Computed values

1. CsGaI4 in I-4: PBEsol net magnetization 0.00 μB per atom
2. YNiAlSi in Cmcm: r2SCAN net magnetization 0.00 μB per atom
3. CaYRh4Sn2 in P4/mmm: r2SCAN net magnetization 0.08 μB per atom
4. Br3Cl in Pmmn, No. 59: r²SCAN+rVV10 net magnetization 0.00 μB per atom
5. Os2NbGa in Fm-3m: r2SCAN net magnetization 0.00 μB per atom
6. UBaO2Br6 in P1, No. 1: PBEsol net magnetization 0.00 μB per atom
7. In5CaN2 in P-3m1, No. 164: r²SCAN+rVV10 net magnetization 0.00 μB per atom
8. TaPbF7 in P2_1/m, No. 11: HSE06 net magnetization 0.00 μB per atom